Computed values

We ran HSE06+BSE on LaAlAs2O6 (space group R-3) (remark: doubtful) and found that its exciton binding energy (lowest direct state) is 0.858 eV, its lowest bright exciton energy is 3.788 eV and its refractive index at λ = 589 nm from the Bethe–Salpeter equation is 2.267. When TiPt (space group P4/nmm) is calculated with DFT-r2SCAN, the ΔH_f is -0.85 eV atom⁻¹. We ran SevenNet-l3i5 (machine-learned potential) on RuAs4 (space group C222_1) (remark: without LO-TO splitting) and found that its top zone-centre optical mode is 269 cm^-1. When La5P4Sb (space group C2/m) (-1% biaxial strain in the (001) plane) is calculated with PET-OMat-S (machine-learned potential), the V/N is 28.7 A^3/atom. We ran DFT (LDA) on KRuF6 (space group R-3) and found that its ΔH_f is -2.30 eV atom⁻¹. We ran HISS on C20H16Br2 (space group P-1) (+0.75% biaxial strain in the (001) plane) and found that its effective mass of electrons is 1.71 m_0. When LaRu2Zn2C (space group P4/mmm) is calculated with DFT-r2SCAN, the bulk modulus K is 157 GPa. We ran SevenNet-l3i5 (machine-learned potential) on In2SnTe (space group I-42d) and found that its elastic stiffness coefficient c44 is 5.64 GPa, its polycrystalline Poisson's ratio ν (Hill average) is 0.411, its longitudinal sound velocity v_l (polycrystalline) is 2.745 km/s, its transverse elastic wave velocity in the polycrystal is 1.067 km/s and its Debye temperature (elastic) is 106.6 K. When Al2SeS (space group P2_1/m) (on the lattice of Ga2SeS) is calculated with HSE06+D3(BJ), the computed electronic band gap is 1.89 eV. When Sc8Ru2ZnHg (space group I4/mmm) is calculated with DFT-PBEsol, the V/N is 20.1 A^3/atom. We ran DFT-r2SCAN on Pb4Cu4TeSSe4 (space group P-1) (-2.4% biaxial strain in the (100) plane) and found that its E_strain is 4.171 meV per atom and its mean in-plane stress (negative in compression) is -1.124 GPa. When SnHg3S4 (space group P-43m) is calculated with DFT-PBEsol, the polycrystalline Poisson's ratio ν (Hill average) is 0.469, the longitudinal sound velocity v_l (polycrystalline) is 2.986 km/s and the Debye temperature (elastic) is 80.91 K. When AgHF2 (space group P6_3/mmc) (+2.4% biaxial strain in the (0001) plane) is calculated with MS1, the harmonic average of the effective mass of holes over crystal directions is 4.876 m_0, the E_strain is 1.242 meV per atom and the mean in-plane stress (negative in compression) is 0.706 GPa. When Al8NAs4Sb3 (space group R3m) is calculated with PET-OMat-S (machine-learned potential), the lowest zone-centre optic mode frequency (negative when imaginary) is -116.4 cm^-1. We ran MACE-MPA-0 (machine-learned potential) on MoPdSi (space group Pnma) (remark: doubtful: it relaxed to a cell whose proportions differ from the given one's by over 8%) and found that its bulk modulus K is 235 GPa. When In2HfCl6 (space group P-3m1) is calculated with r²SCAN+rVV10, the ΔH_f is -1.70 eV atom⁻¹. We ran MS0 on Ce2O2Cl5 (space group Cmmm) (-1.5% biaxial strain in the (010) plane) (remark: doubtful) and found that its density of states within about 0.2 eV of the Fermi energy is 0.652 states/eV per atom. We ran MS1 on Co2PtNi2Al5 (space group Amm2) and found that its density of states within about 0.2 eV of the Fermi energy is 0.384 states/eV per atom, its electron spin polarization in an energy window around E_F is -10.15 % and its highest spin moment of any atom is 0.988 μ_B. When C14H8Fe2N6O4S4 (space group P-1) is calculated with PBEsol+DMFT, the maximum long-time d-shell magnetic moment in the paramagnetic phase is 1.246 μ_B and the largest instantaneous d-shell magnetic moment is 2.019 μ_B. We ran DFT-PBEsol on PdNi3GeSi3 (space group R3) and found that its density of states within about 0.2 eV of the Fermi energy is 0.365 states/eV per atom. When Ti3MoCu4 (space group R-3m) is calculated with MACE-MPA-0 (machine-learned potential), the ΔH_f is 0.04 eV atom⁻¹. When NbCo2 (space group P6_3/mmc) (+1.6% biaxial strain in the (0001) plane, other dimensions held) is calculated with DFT-HSE06, the computed electronic band gap is 0.00 eV. In the lab, unstrained NbCo2 (MgCu2 type, Fd-3m) shows a band gap of 0 eV (a metal, no gap). We ran DFT-r2SCAN on Cu2MnTiS4 (space group Fmm2) and found that its V/N is 19.2 A^3/atom. When CrPtAl (space group P63/mmc) is calculated with vdW-DF-cx (remark: not the ground state), the total magnetic moment per atom is 1.07 μB/atom.